First-principles data

Crystal & Symmetry & Case & Theory & Remark & Result \\
\hline
gaseous pivalic acid (tBuCOOH) & - & C atom (bonded to 3 H and C; one of 3 alike), isolated molecule & PBEsol ΔSCF on r2SCAN+rVV10 geometries & - & core-level C 1s binding energy (from the vacuum level, calibrated to one measured line) 290.70 eV; core-level C 1s binding-energy shift (relative to C bonded to 4 H in gaseous CH4) -0.14 eV \\
gaseous butanal & - & C atom (bonded to 3 H and C), isolated molecule & HSE06 ΔSCF on r2SCAN+rVV10 geometries & - & core-level C 1s binding energy (from the vacuum level, calibrated to one measured line) 290.80 eV; core-level C 1s binding-energy shift (relative to C bonded to 4 H in gaseous CH4) -0.04 eV \\
diamond-cubic Ge & Fd-3m & Hf on Ge's site, neutral, Hf relaxed off the site, like an interstitial beside a vacancy & r²SCAN & rough, as its electronic state depends on the k-points & distance from Hf to Ge (the 10th nearest Ge among the neighbors of Hf and of its starting site) 4.26 Å; stretching force constant between Hf and Ge (the 10th nearest Ge among the neighbors of Hf and of its starting site) 0.3 eV/Å² \\
amorphous HfO2 surface bearing 6.7 OH groups per nm² & - & bis(cyclopentadienyl)dimethylhafnium adsorbed on a full inhibitor layer of (dimethylamino)trimethylsilane (bound by SiMe3(NMe2) + H* → SiC3H9* + C2H7N; 2.5 per nm²), less one molecule per cell,, 1.19 nm² cell & transition-state theory on HSE06-D3(BJ)//r2SCAN+rVV10 & not checked against measurements; one patch of a glass that a learned potential made; with estimated vibrations & Arrhenius activation energy of molecular desorption (250 °C) 1.17 eV; log10 of the rate constant of molecular desorption in s⁻¹ (150 °C) 3.9; log10 of the rate constant of molecular desorption in s⁻¹ (250 °C) 6.6; log10 of the rate constant of molecular desorption in s⁻¹ (350 °C) 8.3 \\